First-principles data

hybrid DFT (HSE06) gives a neutral mercury monovacancy (next to 4 Se) in Cd₂Hg₂Se₃Te in P3m1, No. 156 (32-atom cell, μ_i = μ_i(pure element)) (remark: doubtful: it includes the strain energy of another functional's geometry) a defect formation energy of 2.87 eV.

PET-OMat-S (machine-learned potential) gives a neutral antimony monovacancy in NiSb₂ in Pa3̄, No. 205 (24-site supercell, μ_Ni at the Ni-rich limit) a defect formation energy of 1.55 eV.